First-principles data

Na2LiClBr2 (P3m1), -3% biaxial strain in the (0001) plane, other dimensions held by PET-OMat-S (machine-learned potential) -> energy relative to the unstrained cell 7.576 meV/atom, mean in-plane stress, positive in tension -1.819 GPa
Rb2PbO3 (Cmcm), -0.8% uniaxial strain parallel to [100] by PBE+D3 -> energy relative to the unstrained cell 0.249 meV/atom, uniaxial stress, positive in tension -0.486 GPa
KTaO3 (Pm-3m), -1.2% (001) biaxial strain by PBEsol -> energy relative to the unstrained cell 6.363 meV/atom, mean in-plane stress, positive in tension -6.533 GPa
Co2NiCu (Imm2), strained +3.6% in shear between [100] and [010] by EAM (force field) -> energy relative to the unstrained cell 2.533 meV/atom, shear stress 1.975 GPa
Mn3AgN (P-4m2), -1.5% biaxial strain in the (001) plane by MACE-MPA-0 (machine-learned potential) (remark: doubtful) -> energy relative to the unstrained cell 3.520 meV/atom, mean in-plane stress, positive in tension -3.116 GPa
Li7Mg (P-6m2), +2.4% biaxial strain in (0001), no Poisson relaxation by r2SCAN (remark: doubtful: the k-mesh, or the interpolation on it, may be too coarse) -> energy relative to the unstrained cell 2.972 meV/atom, mean in-plane stress, positive in tension 0.843 GPa
Ta2NbN3 (P-6), -1.2% (0001) biaxial strain by PBE -> energy relative to the unstrained cell 6.733 meV/atom, mean in-plane stress, positive in tension -7.810 GPa
BiSb (R3m), +3% uniaxial strain parallel to [0001] by PBEsol -> energy relative to the unstrained cell 2.802 meV/atom, uniaxial stress, positive in tension 0.848 GPa
ordered Cd0.2Hg0.8Te (I-4m2), +1.5% (100) biaxial strain by LAK -> energy relative to the unstrained cell 3.034 meV/atom, mean in-plane stress, positive in tension 0.871 GPa
GeSiN2O (Cm), -1.5% biaxial strain in (001), no Poisson relaxation by PBEsol -> energy relative to the unstrained cell 5.330 meV/atom, mean in-plane stress, positive in tension -4.077 GPa
NaTi2CAs (P4mm), -1.2% uniaxial strain along [100] by RPBE -> energy relative to the unstrained cell 0.865 meV/atom, uniaxial stress, positive in tension -1.015 GPa
LuBa2Cu3O6 (P4/mmm), +0.8% uniaxial strain along [001] by PBE -> energy relative to the unstrained cell 0.198 meV/atom, uniaxial stress, positive in tension 0.735 GPa
Ba2ZrTiO6 (Fm-3m), +1% biaxial strain in the (001) plane by r2SCAN -> energy relative to the unstrained cell 2.928 meV/atom, mean in-plane stress, positive in tension 3.338 GPa
WS2 (P6_3/mmc), +2.4% (0001) biaxial strain by LDA -> energy relative to the unstrained cell 18.35 meV/atom, mean in-plane stress, positive in tension 6.936 GPa
HfTa2Nb2N5 (I4mm), +1.5% biaxial strain in (001), no Poisson relaxation by SevenNet-0 (machine-learned potential) -> energy relative to the unstrained cell 10.69 meV/atom, mean in-plane stress, positive in tension 9.791 GPa
Y6ScAlN8 (P2/m), +1.5% uniaxial strain parallel to [100] by PBEsol -> energy relative to the unstrained cell 2.314 meV/atom, uniaxial stress, positive in tension 3.812 GPa
V2O5, sheet, +2.4% uniaxial strain along a shortest lattice vector by PET-OMAD-S+D3(BJ) (machine-learned potential) -> energy relative to the unstrained cell 3.391 meV/atom, uniaxial stress, positive in tension 1.654 N/m
In4O4SSe (Pmmm), -1% (001) biaxial strain by PET-MAD-S 1.6 (machine-learned potential) -> energy relative to the unstrained cell 2.404 meV/atom, mean in-plane stress, positive in tension -2.234 GPa
Ti4AlN3 (P6_3/mmc), +2% biaxial strain in (0001), no Poisson relaxation by WC -> energy relative to the unstrained cell 14.22 meV/atom, mean in-plane stress, positive in tension 9.867 GPa
rhombohedral Al4C3, +2.4% (11-20) biaxial strain by SevenNet-l3i5 (machine-learned potential) -> energy relative to the unstrained cell 13.71 meV/atom, mean in-plane stress, positive in tension 7.743 GPa
Fe2O3 (R-3c), +3% biaxial strain in (0001), no Poisson relaxation by rigid-ion Morse (force field) -> energy relative to the unstrained cell 27.39 meV/atom, mean in-plane stress, positive in tension 14.47 GPa
In2Ga2SSe3 (P3m1), -3% [11-20] uniaxial strain, lateral dimensions fixed by r2SCAN+D4 (remark: doubtful: it includes the strain energy of another functional's geometry) -> energy relative to the unstrained cell 6.559 meV/atom
willemite-II Si3N4, +2% biaxial strain in (001), no Poisson relaxation by GFN1-xTB (tight binding) -> energy relative to the unstrained cell 12.06 meV/atom, mean in-plane stress, positive in tension 8.899 GPa
ordered Sn0.5Ge0.5 (I-4m2), +1% uniaxial strain parallel to [110] by LDA (remark: doubtful: it includes the strain energy of another functional's geometry) -> energy relative to the unstrained cell 2.029 meV/atom